Ca3CdSn2 (P-3m1) / phonons alone in PBEsol, at 300 K / electron λ_mfp(300 K) 6.2 nm
Pt2PaThP2 (P-6m2, hexagonal) / phonons alone in PBEsol, at 300 K / electron λ_mfp(300 K) 2.0 nm
Ta2BSe2 (P-3m1, trigonal) / phonons alone in PBEsol, at 300 K / electron λ_mfp(300 K) 3.5 nm
CuBaAs (P6_3/mmc, hexagonal) / phonons alone in PBEsol, at 300 K / electron λ_mfp(300 K) 16.2 nm